First-principles data

When a neutral gallium vacancy in monoclinic InGaSSe (C2/m) (24-atom cell, from the pure elements) is calculated with LDA (remark: doubtful: it includes the strain energy of another functional's geometry), the defect formation enthalpy ΔHf is 3.13 eV.

When orthorhombic Rb2KOCl (Cmcm) is calculated with AM05 (remark: doubtful: it includes the strain energy of another functional's geometry), the formation energy is -1.48 eV atom⁻¹.

We ran r2SCAN0 on neutral gallium on the boron site in tetragonal Ga4BAs5 (I-4) (40-atom cell) (remark: doubtful: the step to a band edge, which was taken from another method's bands, may not hold here) and found that its computed maximum gap around the Fermi energy is 2.805 eV and its computed energy gap between occupied and unoccupied states is 2.805 eV.

When a neutral manganese vacancy in tetragonal Zr2MnZn (P4/mmm) (32-atom cell, from the pure elements) is calculated with HSE06 (remark: doubtful: it includes the strain energy of another functional's geometry), the defect formation enthalpy ΔHf is -0.18 eV.

We ran HSE06 on tetragonal Ta2WSi2 (P4/mbm) and found that its computed band-gap energy is 0.00 eV.

When monoclinic AlGaSSe2 (Cc) is calculated with PBEsol (remark: doubtful: it relaxed to a cell whose proportions differ from the given one's by over 8%), the longitudinal wave velocity of the polycrystalline aggregate is 3.841 km s⁻¹, the polycrystalline shear wave velocity is 2.264 km s⁻¹ and the θD from elastic constants is 260.2 K.

We ran HSE06 on monoclinic Cd6Zn4Se2Te5S3 (Pm) and found that its computed band-gap energy is 1.06 eV.

When neutral silicon on the molybdenum site in trigonal Ta3MoSi2C6 (P3m1) (48-atom cell) is calculated with PBEsol, the density of electronic states g(E) within roughly 0.4 eV on either side of the Fermi level is 0.357 states/eV per atom.

We ran r2SCAN+SOC on a tin substitutional on bismuth in orthorhombic IrBiS (Pca21) (1 in 8) (remark: doubtful: it includes the strain energy of another functional's geometry) and found that its ΔE_sub is -0.17 eV.

When a neutral C interstitial in HfTi3Al2C2 (P3m1) (32-atom cell) is calculated with r2SCAN-L, the density of electronic states g(E) within roughly 0.4 eV on either side of the Fermi level is 0.423 states/eV per atom.

We ran SevenNet-l3i5+D3(BJ) (machine-learned potential) on a neutral molybdenum vacancy (site 2 of 4) in rhombohedral Mo2S3Se (R3m) (36-atom cell, from the pure elements) and found that its defect formation enthalpy ΔHf is 4.17 eV.

When the tetragonal AlP(0 0 1) surface (P42/mnm) (7.8 Å film) is calculated with HSE06, the computed minimum vertical band gap is 3.008 eV. In the lab, bulk AlP (zincblende, F-43m) shows a smallest direct gap of 3.63 eV (at zone centre, extrapolated to 0 K).